compound  system  method  remark  result
amorphous oxide of In and Zn in the atomic ratio 1:3  Zn atom (bonded to 4 O at 1.94 to 1.99 Å), defect-free, quenched sample 3  r²SCAN with semicore states  such values missed their lab check; a learned potential made the glass; the sign means little, as η is near 1  electric quadrupole interaction constant C_Q(⁶⁷Zn) 14.0 MHz
amorphous InGaZnO4 (a-InGaZnO4)  In atom (neighbours O at 2.05, 2.09, 2.19 and 2.20 Å; nearest metal Zn at 3.05 Å; 4.39 Å from the defect) at an O vacancy (charge +1; the missing O was bonded to 2 In, 1 Ga and 1 Zn; nearest metals Zn at 2.2 Å, In at 2.2 Å, In at 2.4 Å, Ga at 2.8 Å and Zn at 3.2 Å)  HSE06 on r²SCAN geometries  a learned potential made the glass; it may ionize in a larger cell; this form is never the stable one in HSE06  s-orbital spin population in the atom's PAW sphere 0.005 electrons; n_p↑ − n_p↓ within the atomic PAW sphere 0.002 electrons; d spin density integrated over the atom's PAW sphere 0.001 electrons
SiMe3(OMe) adsorbed on amorphous HfO2 with 6.7 OH per nm²  coverage 0.84 per nm², intact  r²SCAN+rVV10  one small patch, and a learned potential made the glass  adsorption-induced deformation energy of the surface 0.22 eV; ΔE_def of the adsorbate 0.13 eV; interaction energy of the deformed adsorbate and surface -1.63 eV; E_ads,nl (nonlocal dispersion part of the adsorption energy) -0.60 eV
bare Si(100), with buckled dimers (p(2×2))  surface Si atom (bonded to 3 Si, and to Ru of the adsorbate; 0.2 Å below the adsorbate-free surface's top heavy atom) beside intact adsorbed RuCp2, coverage 0.85 per nm²  r²SCAN+rVV10  partly dissociated, with a bond stretched by over 18%  lower end of the Si–Si bond-length range 2.35 angstrom; longest Si–Si bond length 2.37 angstrom; distance from surface Si to the bonded Ru atom of the adsorbate 2.40 angstrom
clean ruthenium (0001) surface  reaction Ru(C6H6)(chd) → C12H13Ru* + H* (by C-H scission; Ru(C6H6)(chd) = (benzene)(1,3-cyclohexadiene)ruthenium) at a full inhibitor layer of aniline (bound by aniline → C6H6N* + ½ H2; 1.9 per nm²), less one molecule per cell,, 1.57 nm² cell  optB88-vdW//r²SCAN+rVV10  not checked against measurements; an unconfirmed saddle  apparent barrier (transition state vs. separated reactants) -1.91 eV; activation barrier relative to the adsorbed state 0.41 eV; increase in TS energy caused by the inhibitor, relative to the uninhibited surface, each at its best site 0.55 eV
amorphous SiO2 film surface with an areal OH density of 4.1/nm²  butanal adsorbed, 1.45 nm² cell  r²SCAN+rVV10  not checked against measurements; one patch of a glass that a learned potential made; the slab has a lower form  adsorption energy of the intact molecule, negative when bound -1.19 eV
clean molybdenum (110) surface  reaction RuCpEt(CO)2 → C9H9O2Ru* + H* (by C-H scission; RuCpEt(CO)2 = dicarbonyl(cyclopentadienyl)(ethyl)ruthenium), 1.12 nm² cell  RPBE//r²SCAN+rVV10  not checked against measurements  ΔE, separated reactants → adsorbed products -1.72 eV
substitution step from [SbF2(OH)2]⁻ to [SbF3(OH)]⁻ in water (HF consumed, H2O released)  -  DLPNO-CCSD(T)/CBS//B3LYP-D4 plus ωB97M-V/SMD solvation with no outer waters  not checked against measurements, and ωB97M-V/SMD's mean absolute error on binding constants is 8.1 log units  log K_eq at 25 °C 6.7